Computed values

When the gas-phase reaction InBr3(NHMe2) → InBr3 + HNMe2 is calculated with r2SCAN-D4//PBE0-D3(BJ) (remark: this method missed its lab check), the bond dissociation enthalpy (BDE) at 298 K is 134.3 kJ/mol.
When the gas-phase reaction Sc(iPr-fmd)3 → Sc(iPr-fmd)2 + iPr-fmd (iPr-fmd: N,N'-diisopropylformamidinato) is calculated with PBE0-D3(BJ) (remark: not checked against measurements), the bond dissociation enthalpy (BDE) at 298 K is 461.3 kJ/mol and the reaction entropy change at 298 K, 1 bar is 261 J/(mol K).
We ran PBE0-D3(BJ) on the gas-phase reaction AlMe2Cl(NMe3) → AlMe2Cl + NMe3 (remark: this method missed its lab check) and found that its bond dissociation enthalpy (BDE) at 298 K is 131.4 kJ/mol and its reaction entropy change at 298 K, 1 bar is 178 J/(mol K).
We ran PBE0-D3(BJ) on the gas-phase reaction ReO3I → ReO3 + I and found that its bond dissociation enthalpy (BDE) at 298 K is 282.5 kJ/mol and its reaction entropy change at 298 K, 1 bar is 138 J/(mol K).
When the gas-phase reaction AlEt3(NCMe) → AlEt3 + MeCN (NCMe: acetonitrile) is calculated with r2SCAN-D4//PBE0-D3(BJ) (remark: this method missed its lab check), the bond dissociation enthalpy (BDE) at 298 K is 80.0 kJ/mol.
When the gas-phase reaction BH2(nPr) → BH2 + nPr is calculated with ωB97M(2)//PBE0-D3(BJ) (remark: not checked against measurements), the bond dissociation enthalpy (BDE) at 298 K is 433.8 kJ/mol.
We ran PBE0-D3(BJ) on the gas-phase reaction P(SH)3 → P(SH)2 + SH (remark: not checked against measurements) and found that its bond dissociation enthalpy (BDE) at 298 K is 253.5 kJ/mol and its reaction entropy change at 298 K, 1 bar is 160 J/(mol K).
We ran CCSD(T)//PBE0-D3(BJ) on the gas-phase reaction GaMe2(iBu) → GaMe2 + iBu (remark: not checked against measurements) and found that its bond dissociation enthalpy (BDE) at 298 K is 308.5 kJ/mol.
When the gas-phase reaction BH2 → BH + H is calculated with ωB97M(2)//PBE0-D3(BJ) (remark: not checked against measurements), the bond dissociation enthalpy (BDE) at 298 K is 349.2 kJ/mol.
We ran r2SCAN-D4//PBE0-D3(BJ) on the gas-phase reaction GeCl3(OPh) → GeCl3 + OPh (remark: not checked against measurements) and found that its bond dissociation enthalpy (BDE) at 298 K is 253.1 kJ/mol.
We ran r2SCAN-D4//PBE0-D3(BJ) on the gas-phase reaction BCl2(NMe2) → BCl2 + NMe2 (remark: not checked against measurements) and found that its bond dissociation enthalpy (BDE) at 298 K is 483.1 kJ/mol.
We ran ωB97M(2)//PBE0-D3(BJ) on the gas-phase reaction Fe(acac)3 → Fe(acac)2 + acac (acac: acetylacetonato) (remark: not checked against measurements; a ground state's spin is unsure) and found that its bond dissociation enthalpy (BDE) at 298 K is 206.5 kJ/mol.
When the gas-phase reaction Pt(vtms)(CO)3 → Pt(vtms)(CO)2 + CO (vtms: vinyltrimethylsilane) is calculated with r2SCAN-D4//PBE0-D3(BJ) (remark: not checked against measurements), the bond dissociation enthalpy (BDE) at 298 K is 31.4 kJ/mol.
We ran ωB97M(2)//PBE0-D3(BJ) on the gas-phase reaction SnI3 → SnI2 + I and found that its bond dissociation enthalpy (BDE) at 298 K is 98.2 kJ/mol.
When the gas-phase reaction GeCl4 → GeCl3 + Cl is calculated with r2SCAN-D4//PBE0-D3(BJ), the bond dissociation enthalpy (BDE) at 298 K is 359.3 kJ/mol.
We ran PBE0-D3(BJ) on the gas-phase reaction MoCl5(SH) → MoCl5 + SH (remark: not checked against measurements) and found that its bond dissociation enthalpy (BDE) at 298 K is 78.7 kJ/mol and its reaction entropy change at 298 K, 1 bar is 154 J/(mol K).